substitutional Cu on the Ni site at the Σ5(210)[001] symmetric tilt grain boundary of CsCl-type NiAl, 1.36 solutes per nm² of boundary by DFT-r2SCAN => minimum Cu-Ni internuclear distance 2.45 angstrom, minimum Cu-Al internuclear distance 2.45 angstrom, Bader partial charge on the Cu solute -1.12 e, expansion normal to the boundary relative to the clean boundary 0.02 angstrom